Simulation summary

At the LAK on r2SCAN geometries level, an H atom (of a hydroxyl; nearest O at 0.994 and 1.64 Å; its O has Zn at 2.00 Å (which has 5 O), Zn at 2.07 Å (4 O), In at 2.16 Å (6 O)) at interstitial H (charge +1; as a hydroxyl; nearest metals Zn at 2.3 Å, Zn at 2.4 Å, Zn at 2.5 Å, In at 2.5 Å and In at 2.7 Å) in glassy InGaZnO4 (remark: such values missed their lab check, which had only other elements; a learned potential made the glass) shows a C_Q (e²qQ/h) of ²H of 0.197 MHz and a quadrupolar asymmetry parameter ηQ of 0.04.